Simulation summary

Calculations on ordered Hg0.5Cd0.5O in C2/m with HSE06 hybrid DFT yield an electron Fermi-surface complexity factor calculated with the HSE06 hybrid functional of 1.1, an effective mass m* of electrons along the axis of smallest mass from the HSE06 hybrid functional of 0.24 m0, an effective mass m* of electrons along the axis of largest mass from the HSE06 hybrid functional of 0.54 m0, an assured Fermi surface complexity factor for electrons from HSE06 of 1.1, an assured conduction-band density of states effective mass at the HSE06 level of 0.38 m0 and a smallest vertical energy difference, up to 5 eV, between the electron band and the next band near the conduction band edge in HSE06 of 4.05 eV.
Calculations on Bi3O4Cl in C2/c with HSE06 hybrid DFT yield an electron Fermi-surface complexity factor calculated with the HSE06 hybrid functional of 1, an effective mass m* of electrons along the axis of smallest mass from the HSE06 hybrid functional of 0.36 m0, an effective mass m* of electrons along the axis of largest mass from the HSE06 hybrid functional of 0.70 m0, a smallest HSE06-calculated vertical energy difference between the electron band and the next band near the CB edge of 0.34 eV, an assured Fermi surface complexity factor for electrons from HSE06 of 1 and an assured conduction-band density of states effective mass at the HSE06 level of 0.44 m0.
With HSE06 hybrid DFT, we obtain for Ba3Ga4O9 in P-1 an electron Fermi-surface complexity factor calculated with the HSE06 hybrid functional of 1, an effective mass m* of electrons along the axis of smallest mass from the HSE06 hybrid functional of 0.37 m0, an effective mass m* of electrons along the axis of largest mass from the HSE06 hybrid functional of 0.41 m0, a smallest HSE06-calculated vertical energy difference between the electron band and the next band near the CB edge of 1.65 eV, an assured Fermi surface complexity factor for electrons from HSE06 of 1 and an assured conduction-band density of states effective mass at the HSE06 level of 0.39 m0.
With HSE06 hybrid DFT, we obtain for Sr3Zr2O7 in I4/mmm an electron Fermi-surface complexity factor calculated with the HSE06 hybrid functional of 2.6, an effective mass m* of electrons along the axis of smallest mass from the HSE06 hybrid functional of 0.36 m0, an effective mass m* of electrons along the axis of largest mass from the HSE06 hybrid functional of 37.39 m0, a smallest HSE06-calculated vertical energy difference between the electron band and the next band near the CB edge of 0.17 eV, an assured Fermi surface complexity factor for electrons from HSE06 of 2.6 and an assured conduction-band density of states effective mass at the HSE06 level of 1.02 m0.
With HSE06 hybrid DFT, we obtain for TaIn3O7 in P-1 an electron Fermi-surface complexity factor calculated with the HSE06 hybrid functional of 1, an effective mass m* of electrons along the axis of smallest mass from the HSE06 hybrid functional of 0.28 m0, an effective mass m* of electrons along the axis of largest mass from the HSE06 hybrid functional of 0.38 m0, a smallest HSE06-calculated vertical energy difference between the electron band and the next band near the CB edge of 2 eV, an assured Fermi surface complexity factor for electrons from HSE06 of 1 and an assured conduction-band density of states effective mass at the HSE06 level of 0.31 m0.